Simulation summary

cubic diamond (C), (001) plane strained biaxially by +3.6%
functional: PET-MAD-S 1.6 (machine-learned potential)
softest optical mode frequency at q = 0 (negative if unstable): 1191 cm-1

Ga4AlP2As3 in R3m, +0.5% biaxial strain in the (0001) plane
functional: LDA
harmonic mean of the directional hole effective masses: 0.151 m_0
ΔE vs. the undeformed cell: 0.560 meV/atom
avg. in-plane stress (+ = tension): 0.922 GPa

Cd2Cr9Pr in R-3m
functional: PBE
formation energy per atom: 0.48 eV atom⁻¹

PtNiGe2 in Pmc21, -1.2% uniaxial strain along [010]
functional: PBEsol
computed band gap Eg: 0.00 eV

Cs3Cl2Br in P-3m1
functional: PBE
volume per atom: 39.0 A^3/atom

PbTiSe2Te2, 2D sheet
functional: r2SCAN
mean nearest-neighbor separation: 2.676 Å
thickness d from the bottommost to the topmost atom: 3.466 Å
a: 3.650 Å
unit-cell parameter b: 7.254 Å
avg. NN distance at the Pb site (6 neighbors): 3.026 Å

Sb2TiAlO6 in I4/m, under an applied pressure of 12 GPa
functional: LDA
a: 5.173 Å
cell parameter along the c axis: 7.644 Å
volumetric mass density: 6.727 g/cm3
mean nearest-neighbor separation: 1.963 Å

WS3 in P21/c
functional: PBEsol
volume per atom: 24.1 A^3/atom

zinc-blende GaSb in F-43m
functional: PBE+D3(BJ)
remark: doubtful: the gap is so narrow that the bands may be crossed or inverted
computed Eg^dir: 0.061 eV
measured: band gap 0.75 eV (zincblende, 300 K, direct)

InSc2N3 in P-3m1
functional: r2SCAN
remark: without LO-TO splitting
maximum zone-center phonon frequency (no LO-TO splitting): 649 cm-1

In2AlAs3 in P-3m1
functional: PBEsol
remark: without LO-TO splitting
maximum zone-center phonon frequency (no LO-TO splitting): 228 cm-1

Sc2HgNaTe4 in P4/mmm
functional: PET-OMAD-S (machine-learned potential)
bulk modulus B: 55 GPa

NiCo2RuSi8 in P4/mmm, under an applied pressure of 4 GPa
functional: PBEsol
a: 5.319 Å
cell parameter along the c axis: 5.476 Å
volumetric mass density: 5.385 g/cm3
mean nearest-neighbor separation: 2.302 Å

Sr2TiBiO6 in Fm-3m
functional: AM05
D(E) averaged from about 0.2 eV below to about 0.2 eV above EF: 0.199 states/eV per atom

PdCo3Si8 in Pmmm
functional: PET-OMat-S (machine-learned potential)
volume per atom: 13.6 A^3/atom

Nb2FeAlBa4O12 in Amm2
functional: vdW-DF-cx
maximum atom-resolved spin moment: 3.898 μB

CuFeV4O12 in P-1, -1% uniaxial strain along [100]
functional: LDA
a: 4.977 Å
unit-cell parameter b: 6.609 Å
cell parameter along the c axis: 7.006 Å
volumetric mass density: 4.088 g/cm3
mean nearest-neighbor separation: 1.721 Å
minimum first-shell distance around O: 1.644 Å

Zr2Fe3Mn3N2 in P-4m2
functional: MACE-MPA-0 (machine-learned potential)
formation energy per atom: -0.32 eV atom⁻¹

Al3TiO6 in R3, (0001)-plane biaxial strain: +2.25%, cell clamped out of plane
functional: LDA
total magnetic moment per atom: 0.10 μB per atom

ordered Hf0.75Ti0.25O2 in P-4m2, same cell size and shape as Hf3ZrO8
functional: PBE
computed Eg^dir: 2.271 eV

WNbS4, 2D sheet, biaxially strained in plane by +3.6%
functional: LDA (VWN)
D(E) averaged from about 0.2 eV below to about 0.2 eV above EF: 0.408 states/eV per atom

CuCoBC in Amm2
functional: r2SCAN
remark: doubtful: it includes the strain energy of another functional's geometry
formation energy per atom: 0.41 eV atom⁻¹

MoTi in R-3m
functional: PBEsol
remark: doubtful: it includes the strain energy of another functional's geometry
formation energy per atom: 0.19 eV atom⁻¹

ferroelectric LiNbO3 in R3c, -1.5% uniaxial strain along [11-20]
functional: PET-OMAD-S (machine-learned potential)
ΔE vs. the undeformed cell: 1.332 meV/atom
σ_uniaxial (tensile > 0): -2.598 GPa